1. Cd$_{3}$ZnTe$_{2}$Se$_{2}$ (space group Amm2): HSE06@PBE calculated VBM–CBM gap 1.2 eV
2. Zr$_{3}$Ge$_{3}$N$_{8}$ (space group R3), on the lattice of Zr3Si3N8: HSE06@PBE calculated VBM–CBM gap 3.4 eV
3. Zr4CBi4 (space group I4/mmm): LAK calculated VBM–CBM gap 0.0 eV
4. Cs2Ag2TiSe4 (space group P42/mcm): HSE06 calculated VBM–CBM gap 2.0 eV
5. MgZrO$_{3}$ (magnesium zirconium trioxide) (space group Cmcm): PBEsol calculated VBM–CBM gap 3.0 eV
6. PbSi$_{5}$Ge$_{6}$ (space group P3m1), +2% uniaxial strain along [0001], other dimensions held: RPBE calculated VBM–CBM gap 0.0 eV
7. Al$_{2}$PAs (space group P3m1): GW (G0W0 from PBE) calculated VBM–CBM gap 2.4 eV
8. In4AlP4Sb (space group Cm): PBEsol+D3 calculated VBM–CBM gap 0.3 eV